First-principles data

[PBE] ordered NbAs0.5P0.5 (Imm2), (010) surface plane, 6.9 Å film: density of states within about 0.2 eV of the Fermi energy = 0.601 states/eV per atom
[PBE] SiGe (Amm2), Co substituting for Si (next to 4 Ge), under -1.2% of biaxial strain in the (100) plane ({110} on the underlying cubic axes), 1 in 16 (remark: doubtful: the moment doesn't fit the electron count, so bands are partly filled on this k-mesh): total spin magnetic moment of the cell = 0.667 μ_B, maximum atom-resolved spin moment = 0.512 μ_B
[HSE06] germanium(IV) selenide, (110)-oriented slab, about 7 Å thick, with S for the outermost Se (remark: doubtful: this k-mesh is coarse for a metal): work function Φ = 5.0 eV
[PET-OMAD-S+D3(BJ) (machine-learned potential)] Al3GaSe3Te (Cm): arithmetic mean of the Voigt and Reuss shear moduli = 20.30 GPa, E_Hill = 51.06 GPa, max. Γ phonon freq. (computed cell) = 442.6 cm⁻¹
[PBE+D3(BJ)] 1T-platinum(IV) selenide (P-3m1), freestanding sheet, 4 layers: cleavage energy Ecl = 0.7 J m⁻²
[PBE] Al4In2Se3Te3, freestanding sheet (remark: doubtful: it includes the strain energy of another functional's geometry): alloy formation energy referenced to the corresponding In2TeSe and Al2TeSe sheets = 3.953 meV per atom
[optB88-vdW] ordered Sn0.25Ge0.75 (P3m1): calculated HOMO-LUMO energy gap ΔEHL = 0.000 eV
[PBE0@PBE] ordered GaP0.8As0.2 (Cm), (010) surface plane, 7.9 Å film: calculated smallest valence-to-conduction band gap at the same k-point = 2.838 eV [observed: GaP0.8As0.2 (alloy, F-43m): smallest direct gap = 2.44 eV (polycrystal, 1e+17 carriers per cm³, 300 K, electroreflectance)]